Calculated properties

a 5-layer stack of MoS2 in AbA BcB CbC AcA CaC stacking, sites lettered from the bottom, anions in capitals
functional: optB86b-vdW
remark: not checked against measurements
interlayer distance between the facing atomic planes of layers 1 and 2 from the bottom: 3.038 Å
interlayer distance between the facing atomic planes of layers 2 and 3 from the bottom: 3.058 Å
interlayer distance between the facing atomic planes of layers 3 and 4 from the bottom: 3.038 Å
interlayer distance between the facing atomic planes of layers 4 and 5 from the bottom: 3.060 Å

3-layer stack of WSi2N4 in AbBcBbA CaAbAaC AcCbCcA stacking, site order: bottom to top, uppercase = anion
functional: rev-vdW-DF2
remark: not checked against measurements
interlayer distance between the facing atomic planes of layers 1 and 2 from the bottom: 2.997 Å
interlayer distance between the facing atomic planes of layers 2 and 3 from the bottom: 2.892 Å

5-layer WSe2 with AbA BcB AbA BaB AcA stacking, site order: bottom to top, uppercase = anion
functional: DFT (LDA)
remark: not checked against measurements
interlayer distance between the facing atomic planes of layers 1 and 2 from the bottom: 3.079 Å
interlayer distance between the facing atomic planes of layers 2 and 3 from the bottom: 3.089 Å
interlayer distance between the facing atomic planes of layers 3 and 4 from the bottom: 3.073 Å
interlayer distance between the facing atomic planes of layers 4 and 5 from the bottom: 3.082 Å

a stack of α-In2Se3-type In2S3 (fourfold side up), α-In2Se3-type In2S3 (fourfold side up) and α-In2Se3-type In2S3 (fourfold side down) (bottom to top) in AcBbA BaCcB CaAbC stacking, sites lettered from the bottom, anions in capitals
functional: DFT (LDA)
remark: not checked against measurements; rough, as the gap is nearly or fully closed
interlayer distance between the facing atomic planes of layers 1 and 2 from the bottom: 2.852 Å
interlayer distance between the facing atomic planes of layers 2 and 3 from the bottom: 2.824 Å

AbA/CaC/AcA/CbC-stacked 4-layer MoSe2, site order: bottom to top, uppercase = anion
functional: DFT (LDA)
remark: not checked against measurements
interlayer distance between the facing atomic planes of layers 1 and 2 from the bottom: 3.044 Å
interlayer distance between the facing atomic planes of layers 2 and 3 from the bottom: 3.052 Å
interlayer distance between the facing atomic planes of layers 3 and 4 from the bottom: 3.044 Å

5-layer stack of BN in Ab Bc Ca Ac Ca stacking, site order: bottom to top, uppercase = anion
functional: r²SCAN+rVV10
interlayer distance between the facing atomic planes of layers 1 and 2 from the bottom: 3.277 Å
interlayer distance between the facing atomic planes of layers 2 and 3 from the bottom: 3.265 Å
interlayer distance between the facing atomic planes of layers 3 and 4 from the bottom: 3.273 Å
interlayer distance between the facing atomic planes of layers 4 and 5 from the bottom: 3.285 Å

trilayer with MoSe2 as the bottom and middle layers, WSe2 as the top layer and AbA BaB AcA stacking order, bottom-up stacking notation, uppercase anions, strained into a commensurate 1×1 cell
functional: DFT (LDA)
remark: not checked against measurements
interlayer distance between the facing atomic planes of layers 1 and 2 from the bottom: 3.049 Å
interlayer distance between the facing atomic planes of layers 2 and 3 from the bottom: 3.071 Å

5-layer stack of WS2 in AbA BaB CbC BaB AbA stacking, site order: bottom to top, uppercase = anion
functional: optB86b-vdW
remark: not checked against measurements
interlayer distance between the facing atomic planes of layers 1 and 2 from the bottom: 3.075 Å
interlayer distance between the facing atomic planes of layers 2 and 3 from the bottom: 3.066 Å
interlayer distance between the facing atomic planes of layers 3 and 4 from the bottom: 3.066 Å
interlayer distance between the facing atomic planes of layers 4 and 5 from the bottom: 3.075 Å

6-layer stack of H-MoTe2 in AbA BcB AbA BcB AbA BcB stacking, site order: bottom to top, uppercase = anion
functional: r²SCAN+rVV10
interlayer distance between the facing atomic planes of layers 1 and 2 from the bottom: 3.567 Å
interlayer distance between the facing atomic planes of layers 2 and 3 from the bottom: 3.560 Å
interlayer distance between the facing atomic planes of layers 3 and 4 from the bottom: 3.558 Å
interlayer distance between the facing atomic planes of layers 4 and 5 from the bottom: 3.559 Å
interlayer distance between the facing atomic planes of layers 5 and 6 from the bottom: 3.569 Å

5-layer stack of InSe in AbbA BccB CaaC AbbA BccB stacking, site order: bottom to top, uppercase = anion
functional: r²SCAN+rVV10
interlayer distance between the facing atomic planes of layers 1 and 2 from the bottom: 3.119 Å
interlayer distance between the facing atomic planes of layers 2 and 3 from the bottom: 3.110 Å
interlayer distance between the facing atomic planes of layers 3 and 4 from the bottom: 3.110 Å
interlayer distance between the facing atomic planes of layers 4 and 5 from the bottom: 3.121 Å